Compound & Space group & System & Method & Remark & Result \\
\hline
intermetallic ScRhCu₂ & P4/mmm, tetragonal & - & DFT (PBEsol) & - & lowest ω_opt(Γ) (< 0 if imaginary) 158.9 1/cm \\
Ge₂Si & I4₁/amd, tetragonal & (110) biaxial strain, ε = -1% & DFT (PBEsol) & - & total energy per atom referenced to zero strain 2.017 meV per atom; average in-plane stress (σxx + σyy)/2 (tensile > 0) -1.487 GPa \\
LaTi2Ga2 & I4/mmm & on the lattice of LaSc2Ga2 & MS-PBEl & - & electronic density of states near the Fermi level (within about 0.2 eV) 0.905 states/eV per atom; spin polarization near the Fermi level 14.53 %; largest atomic spin magnetic moment 0.933 Bohr magnetons \\
CsKBr2 & R-3m & at 3 GPa & DFT-LDA & - & lowest ω_opt(Γ) (< 0 if imaginary) 83.15 1/cm \\
In6AlSb7 & R3m & - & PET-OMat-S (machine-learned potential) & - & lowest ω_opt(Γ) (< 0 if imaginary) 18.99 1/cm; directionally averaged lattice thermal conductivity κL at 300 K 7.566 W m⁻¹ K⁻¹; lattice thermal conductivity perpendicular to the c axis at 300 K 8.034 W m⁻¹ K⁻¹; lattice thermal conductivity κL along c at 300 K 6.629 W m⁻¹ K⁻¹; lattice thermal conductivity (κxx + κyy + κzz)/3 at 300 K with one isotope per element 7.602 W m⁻¹ K⁻¹ \\
InGa2Sb3 & I-4m2 & at 3 GPa & PET-MAD-S 1.6+D3(BJ) (machine-learned potential) & - & V/N 28.7 Å³ per atom \\
BaAg₂SiTe₃Se & Cm, monoclinic & - & r2SCAN meta-GGA & - & computed E_gap 0.69 eV \\
CuAg₃Si₂Se₆ & P1, triclinic & - & DFT (PBEsol) & doubtful & static dielectric constant κ 12.8 \\